compound  space group  system  functional  remark  result
zinc oxide  -  substitutional lead impurity at the zinc site  DD-RSH-CAM  -  emission width at 300 K (hole capture at charge +1) 0.64 eV
gas-phase encounter complex of HfCl$_{4}$ and HOSiH$_{2}$OSiH$_{2}$OH leading to Hf(OSiH$_{2}$OSiH$_{2}$OH)Cl$_{3}$ and HCl  -  singlet; path: direct proton transfer from the second OH; second reactant: a molecular model of a pair of neighbouring silanols; surface modeled: silica  ωB97X-D3(BJ)  -  H-Cl distance (bond that the reaction forms) 2.56 Å; H-Cl Mayer bond order (bond that the reaction forms) 0.03; H-O distance (bond that the reaction forms) 3.33 Å; H-O Mayer bond order (bond that the reaction forms) 0.00
Ga-doped polar orthorhombic ZrO$_{2}$ (Pca2₁) with Ga on 6.25% of cation sites and charge-compensating vacancies on 1.56% of O sites  -  (001) film, ε$_{xx}$ = ε$_{yy}$ = +2%, single SQS cell (Zr$_{30}$Ga$_{2}$O$_{63}$)  r2SCAN+rVV10  -  mean Born effective charge of Ga 3.46 e; mean Born effective charge of Zr 5.33 e; mean Born effective charge of O -2.65 e
a 2-atom Al cluster on bare TiN(100)  -  lowest form found, unreacted with the surface  RPBE  the same calculation in r2SCAN+rVV10 missed its lab check  binding energy per atom against isolated adatoms (positive if bound) 0.39 eV; energy to detach one atom as an isolated adatom 0.79 eV; energy per atom relative to the bulk metal 0.67 eV; binding energy per atom against free atoms (positive if bound) 2.49 eV
(Li, Si)-codoped w-GaN with Li on 8.33% and Si on 16.7% of cation sites  -  single-domain, fully relaxed Ga$_{36}$Si$_{8}$Li$_{4}$N$_{48}$ supercell, one special quasi-random structure  GGA-PBEsol  not checked against measurements  piezoelectric constant e33 0.78 C/m²; piezoelectric constant e31 -0.37 C/m²; piezoelectric constant e15 -0.28 C/m²; piezoelectric constant e31,f of a clamped film -0.56 C/m²
first intermediate in the aqueous cleavage of the Ge-H bond of GeH(SiH3)(OH)-H (a cluster model of SiGe) by F⁻  -  3 further explicit waters, etchant at 1 mol/L, associative path; at this point: adduct  ωB97M-V/SMD//B3LYP-D4  -  Ge-H Wiberg bond order (bond to the leaving group) 0.94; intrinsic atomic orbital charge on the central Ge 0.67 e; intrinsic atomic orbital charge on the leaving H -0.11 e; Ge-F Wiberg bond order (new bond) 0.24
fluorinated anatase TiO2(101), with 10.3 F per nm²  -  reaction Ti* + 4 F* + 2 Hhfac(g) → Ti vacancy + TiF2(hfac)2(g) + 2 HF(g) at a top Ti atom (originally bonded to 4 O and 2 F), 1.16 nm² cell  rev-vdW-DF2//r2SCAN+rVV10  r2SCAN+rVV10 missed its lab check on which materials etch  overall reaction energy per atom removed 3.02 eV
Na–Xe pair (neutral atoms, isolated)  -  b = 0 trajectory on the lowest electronic state found, as a function of relative translational energy  scalar-relativistic PBE0  not checked against measurements  distance of closest approach (at 1000 eV) 0.524 Å
clean MgO(100) slab  -  C atom (in C5H7O2; bonded to 3 H and C; one of 2 alike) of reacted acetylacetone (enol) (split into C5H7O2 (on Mg) and H (on O)), adsorbate coverage of 0.71 per nm²  HSE06 ΔSCF on r2SCAN+rVV10 geometries  other products may be lower  core-level C 1s binding energy (from the vacuum level of the adsorbate-free surface, calibrated to one measured line) 289.56 eV
a-SiCN:H with 39 at.% H (modeled as Si$_{36}$N$_{22}$C$_{28}$H$_{54}$)  -  one Xe atom, in the ring of 13 Si, 10 C and 3 N atoms forming one cell's bottleneck, centered 1.63 Å from the closest atom of the undeformed glass, with a closest contact of 2.60 Å between Xe and H  r2SCAN+rVV10  not checked against measurements; the glass is a bond-switching model  barrier to permeation (highest point of the easiest path through the glass, relative to the free gas) 1.46 eV; barrier to diffusion (highest point of the easiest path through the glass, relative to the lowest site) 1.69 eV; zero-point correction to the barrier to permeation 0.01 eV
gaseous Al(CF3)3  -  name: tris(trifluoromethyl)aluminium  binary-encounter-Bethe (BEB) theory on Hartree-Fock orbitals with an ωB97M-V threshold  not checked against measurements  peak total electron-impact ionization cross section 14.4 Å²; electron energy at the peak of the ionization cross section 120 eV
HfZrO4  Pc  Y on Zr's site next to interstitial H, polar orthorhombic phase, Hf and Zr in alternate (001) planes, charge -2, C1 symmetry, local vibrational mode: the 2nd highest of 3  r²SCAN  -  share of the mode's kinetic energy (on the defect's H) 0.96
polar orthorhombic (Pca21) HfO2 with Sn on 6.25% of the cation sites and uncompensated vacancies on 3.12% of the O sites  -  stress-free, one quasi-random Hf30Sn2O62 cell, uniform polarization reversal with oxygen crossing the cation planes, through Pbcm  r2SCAN+rVV10  this method missed its lab check; real films switch at far lower fields  intrinsic coercive field from the path's steepest slope (forward) 15.6 MV/cm; intrinsic coercive field from the path's steepest slope (backward) 16.1 MV/cm
wurtzite GaN alloyed with Sc at 29.2% of the cation sites  -  fully relaxed, single Ga$_{34}$Sc$_{14}$N$_{48}$ SQS  GGA-PBEsol  -  lattice constant a 3.283 Å; lattice constant c 5.198 Å
Mo on Si's site in free-standing monolayer MoSi2N4  -  -  HSE  such sites, shapes and spins missed their lab check  net spin moment (charge +1) 1 μB; net spin moment (charge 0) 2 μB; net spin moment (charge -1) 3 μB
F-43m SiGe containing 7.3×10²⁰ cm⁻³ of Bi_Si defects (3.12% of Si sites)  -  ordered alloy, neutral dopants in a periodic supercell, undoped r2SCAN lattice parameters, without SOC  r²SCAN  not checked against measurements  dopant scattering potential for electrons (rms matrix element times cell volume, between states 0.57 Å⁻¹ apart and 0.04 eV from the band edge) 47 eV Å³